Relaxed structures from a DFT study of these cases:
- H2 adsorbed on methylated amorphous SiO2 (a model of SiOCH), with 2.8 Si-CH3 and 1.4 OH per nm², carrying the product of O-H* + MoCp2H2 → O-MoH2(C5H5)* + CpH
- the reaction MoH2(C5H5)* + H2 → MoH3* + CpH on methylated amorphous SiO2 (a model of SiOCH), with 2.8 Si-CH3 and 1.4 OH per nm², carrying the product of O-H* + MoCp2H2 → O-MoH2(C5H5)* + CpH
- the reaction MoH2(C5H5)* + H2 → MoH3(C5H5)* + H* (with that H on an atom that held the fragment) on methylated amorphous SiO2 (a model of SiOCH), with 2.8 Si-CH3 and 1.4 OH per nm², carrying the product of O-H* + MoCp2H2 → O-MoH2(C5H5)* + CpH

They can include metastable forms and reference structures, such as a clean host or a free molecule. Learned potentials proposed many of the starting structures, and made any amorphous part.

A slab (C4H22MoO56Si29), relaxed in r2SCAN+rVV10 with the first 34 atoms held:
112
Lattice="12.0481 0 0 -0.1842 12.0409 0 0 0 27.5" pbc="T T F"
H 6.495 8.504 6
H 1.397 2.37 6.221
H 5.891 4.253 6.189
H 11.44 11.547 6.236
O 0.269 11.59 6.618
O 0.771 2.226 6.933
O 8.161 3.645 7.092
H 10.634 4.226 7.212
Si 6.606 3.958 7.436
Si 6.571 8.685 7.449
Si 0.771 0.764 7.654
O 7.192 10.182 7.744
H 2.94 4.14 7.884
Si 9.444 3.98 8.027
O 5.941 2.668 8.148
O 7.549 7.546 8.092
O 5.076 8.57 8.086
O 2.237 0.405 8.21
O 6.488 5.182 8.481
O 9.145 0.083 8.704
O 11.695 0.874 8.784
O 9.067 5.368 8.81
O 3.884 10.753 8.875
O 9.703 2.679 8.951
Si 7.654 6.183 8.968
Si 7.948 10.878 9
Si 3.326 0.06 9.346
Si 10.2 1.178 9.301
Si 4.285 9.267 9.312
O 8.806 9.659 9.647
O 2.968 8.441 9.835
O 6.863 11.426 10.101
O 5.329 9.28 10.562
O 2.308 11.819 10.685
Si 2.998 4.298 9.333
O 2.975 5.891 9.489
O 4.473 1.167 9.663
Si 5.361 2.522 9.67
O 4.373 3.751 9.985
O 1.787 3.586 10.147
O 7.311 6.468 10.516
Si 2.839 7.031 10.595
O 6.526 2.651 10.816
O 10.332 1.09 10.904
Si 9.215 9.485 11.208
O 1.404 6.826 11.33
O 10.704 10.018 11.448
O 11.735 3.261 11.581
O 4.136 7.035 11.585
Si 1.31 3.319 11.676
O 9.022 7.975 11.726
Si 7.102 11.47 11.713
Si 10.467 2.334 11.928
O 9.046 3.166 11.858
Si 4.97 8.404 11.92
O 7.929 0.861 12.036
Si 7.581 2.425 12.031
Si 7.677 7.095 11.952
Si 2.018 0.303 12.134
O 8.206 10.373 12.093
O 1.987 1.935 12.211
O 0.322 11.848 12.333
O 6.412 7.966 12.518
O 1.716 4.59 12.626
Si 11.472 10.586 12.749
O 5.883 11.257 12.75
Si 1.177 6.124 12.785
O 3.977 9.253 12.866
O 8.008 5.955 13.026
O 0.345 9.345 13.209
O 2.756 11.626 13.253
O 10.721 1.798 13.425
O 11.723 6.104 13.419
O 7.114 2.763 13.55
H 9.246 3.889 13.717
O 1.946 7.165 13.785
O 10.426 11.173 13.861
Si 3.365 10.292 13.957
Si 1.16 8.503 14.332
Si 5.97 11.243 14.418
Si 10.294 0.613 14.469
O 9.293 4.31 14.588
Si 8.529 5.769 14.558
H 8.265 10.303 14.684
O 8.732 0.887 14.761
H 6.989 9.099 14.807
O 6.192 0.735 14.919
Si 7.389 1.819 14.894
O 9.694 6.856 14.935
O 2.273 9.522 14.882
H 1.035 3.145 14.993
Si 11.289 6.562 14.955
O 4.541 10.705 14.953
C 7.268 10.121 15.071
H 6.292 5.329 15.442
O 0.037 7.944 15.352
C 7.129 5.966 15.725
H 6.786 7.003 15.695
O 11.171 0.897 15.789
H 0.635 4.79 15.939
Mo 11.842 2.677 16.026
C 11.769 5.333 16.249
H 7.291 10.194 16.161
C 7.362 2.706 16.497
H 10.932 4.644 16.459
H 6.441 3.273 16.627
H 8.212 3.367 16.644
H 1.289 2.688 16.725
H 7.409 5.742 16.755
H -0.055 5.824 17.196
H 7.384 1.937 17.273
H 11.894 2.979 17.667

A slab (C4H22MoO56Si29, net moment 2 μB), relaxed in r2SCAN+rVV10 with the first 34 atoms held:
112
Lattice="12.0481 0 0 -0.1842 12.0409 0 0 0 27.5" pbc="T T F"
H 6.495 8.504 6
H 1.397 2.37 6.221
H 5.891 4.253 6.189
H 11.44 11.547 6.236
O 0.269 11.59 6.618
O 0.771 2.226 6.933
O 8.161 3.645 7.092
H 10.634 4.226 7.212
Si 6.606 3.958 7.436
Si 6.571 8.685 7.449
Si 0.771 0.764 7.654
O 7.192 10.182 7.744
H 2.94 4.14 7.884
Si 9.444 3.98 8.027
O 5.941 2.668 8.148
O 7.549 7.546 8.092
O 5.076 8.57 8.086
O 2.237 0.405 8.21
O 6.488 5.182 8.481
O 9.145 0.083 8.704
O 11.695 0.874 8.784
O 9.067 5.368 8.81
O 3.884 10.753 8.875
O 9.703 2.679 8.951
Si 7.654 6.183 8.968
Si 7.948 10.878 9
Si 3.326 0.06 9.346
Si 10.2 1.178 9.301
Si 4.285 9.267 9.312
O 8.806 9.659 9.647
O 2.968 8.441 9.835
O 6.863 11.426 10.101
O 5.329 9.28 10.562
O 2.308 11.819 10.685
Si 2.998 4.299 9.333
O 2.98 5.892 9.488
O 4.474 1.166 9.663
Si 5.361 2.521 9.671
O 4.371 3.749 9.986
O 1.786 3.594 10.151
O 7.31 6.468 10.516
Si 2.841 7.032 10.595
O 6.525 2.652 10.819
O 10.331 1.09 10.905
Si 9.217 9.482 11.206
O 1.406 6.825 11.327
O 10.709 10.011 11.432
O 11.733 3.261 11.585
O 4.136 7.036 11.587
Si 1.308 3.322 11.679
O 9.021 7.973 11.728
Si 7.104 11.468 11.713
Si 10.466 2.331 11.932
O 9.046 3.164 11.86
Si 4.969 8.406 11.921
O 7.927 0.86 12.035
Si 7.581 2.424 12.032
Si 7.676 7.094 11.952
Si 2.017 0.307 12.132
O 8.211 10.373 12.091
O 1.987 1.939 12.211
O 0.318 11.855 12.321
O 6.412 7.966 12.519
O 1.705 4.593 12.634
Si 11.475 10.585 12.731
Si 1.172 6.13 12.783
O 5.887 11.25 12.75
O 3.974 9.256 12.866
O 8.006 5.95 13.025
O 0.36 9.351 13.187
O 2.751 11.631 13.255
O 10.721 1.8 13.432
O 11.714 6.12 13.406
O 7.121 2.76 13.555
H 9.243 3.883 13.714
O 1.94 7.167 13.788
O 10.42 11.161 13.837
Si 3.362 10.297 13.956
Si 1.158 8.513 14.324
Si 5.971 11.237 14.419
Si 10.302 0.594 14.468
O 9.316 4.311 14.579
Si 8.532 5.764 14.554
H 8.26 10.278 14.671
O 8.737 0.873 14.754
H 6.973 9.088 14.828
O 6.196 0.729 14.92
Si 7.397 1.807 14.894
Si 11.283 6.58 14.943
O 9.686 6.86 14.933
O 2.269 9.529 14.882
O 4.539 10.706 14.952
H 1.095 3.101 15.071
C 7.265 10.111 15.074
O 0.023 7.966 15.337
H 6.302 5.293 15.44
C 7.131 5.943 15.723
H 6.774 6.975 15.689
O 11.193 0.865 15.772
H 0.587 4.732 15.85
Mo 11.766 2.713 15.957
C 11.79 5.349 16.227
H 7.303 10.2 16.162
C 7.379 2.692 16.499
H 10.934 4.735 16.542
H 6.449 3.242 16.641
H 8.218 3.368 16.638
H 1.139 2.577 16.779
H 7.412 5.726 16.754
H 0.109 5.841 17.128
H 7.425 1.923 17.274
H 11.721 2.977 17.609

A slab (C9H26MoO56Si29), relaxed in r2SCAN+rVV10 with the first 34 atoms held:
121
Lattice="12.0481 0 0 -0.1842 12.0409 0 0 0 27.5" pbc="T T F"
H 6.495 8.504 6
H 1.397 2.37 6.221
H 5.891 4.253 6.189
H 11.44 11.547 6.236
O 0.269 11.59 6.618
O 0.771 2.226 6.933
O 8.161 3.645 7.092
H 10.634 4.226 7.212
Si 6.606 3.958 7.436
Si 6.571 8.685 7.449
Si 0.771 0.764 7.654
O 7.192 10.182 7.744
H 2.94 4.14 7.884
Si 9.444 3.98 8.027
O 5.941 2.668 8.148
O 7.549 7.546 8.092
O 5.076 8.57 8.086
O 2.237 0.405 8.21
O 6.488 5.182 8.481
O 9.145 0.083 8.704
O 11.695 0.874 8.784
O 9.067 5.368 8.81
O 3.884 10.753 8.875
O 9.703 2.679 8.951
Si 7.654 6.183 8.968
Si 7.948 10.878 9
Si 3.326 0.06 9.346
Si 10.2 1.178 9.301
Si 4.285 9.267 9.312
O 8.806 9.659 9.647
O 2.968 8.441 9.835
O 6.863 11.426 10.101
O 5.329 9.28 10.562
O 2.308 11.819 10.685
Si 3.014 4.304 9.33
O 3.016 5.899 9.463
O 4.474 1.164 9.66
Si 5.364 2.515 9.669
O 4.38 3.745 9.989
O 1.797 3.62 10.157
O 7.304 6.466 10.513
Si 2.851 7.023 10.581
O 6.529 2.628 10.813
O 10.321 1.088 10.904
Si 9.202 9.486 11.216
O 1.411 6.785 11.294
O 11.73 3.255 11.544
O 10.673 10.042 11.502
O 4.139 7.029 11.581
Si 1.301 3.316 11.671
O 9.022 7.969 11.718
Si 7.091 11.47 11.713
Si 10.459 2.34 11.921
O 9.034 3.164 11.852
Si 7.678 7.09 11.947
Si 4.974 8.397 11.918
Si 7.578 2.418 12.035
Si 2.009 0.296 12.134
O 7.929 0.851 12.068
O 8.17 10.352 12.098
O 1.993 1.934 12.196
O 0.313 11.848 12.323
O 6.415 7.962 12.516
O 1.676 4.573 12.663
O 5.859 11.267 12.739
Si 1.149 6.123 12.759
Si 11.434 10.63 12.801
O 3.994 9.234 12.884
O 7.999 5.949 13.02
O 2.761 11.595 13.228
O 0.278 9.378 13.299
O 10.726 1.843 13.419
O 11.686 6.129 13.359
O 7.08 2.767 13.541
H 9.244 3.888 13.786
O 1.914 7.171 13.752
O 10.41 11.27 13.905
Si 3.356 10.272 13.958
Si 1.128 8.489 14.355
Si 5.965 11.246 14.402
Si 10.317 0.727 14.517
Si 8.484 5.783 14.566
H 1.392 1.126 14.703
O 9.171 4.299 14.656
H 7.073 9.12 14.691
H 8.279 10.398 14.728
O 6.218 0.73 14.916
O 8.767 1.017 14.86
Si 7.37 1.87 14.912
Si 11.268 6.508 14.927
O 9.679 6.843 14.928
O 2.279 9.484 14.887
H 3.712 1.528 14.968
C 7.274 10.132 15.044
O 4.529 10.724 14.952
H 6.221 5.437 15.424
O 0.04 7.867 15.381
H 2.287 3.719 15.538
H 6.76 7.103 15.646
H 11.589 4.175 15.65
C 7.072 6.058 15.706
O 11.192 0.945 15.859
C 3.216 1.728 15.903
C 11.758 5.16 16.087
H 7.235 10.13 16.136
C 2.433 2.882 16.202
Mo 0.954 1.236 16.298
H 0.765 5.269 16.345
H 1.198 11.669 16.419
C 7.188 2.776 16.495
H 6.244 3.321 16.534
H 8.009 3.458 16.697
H 7.329 5.848 16.745
C 3.188 0.865 17.01
H 11.182 5.223 17.013
H 3.465 11.933 17.05
H 7.16 2.02 17.284
C 1.926 2.731 17.541
C 2.381 1.453 18.021
H 1.346 3.454 18.094
H 2.163 1.017 18.984
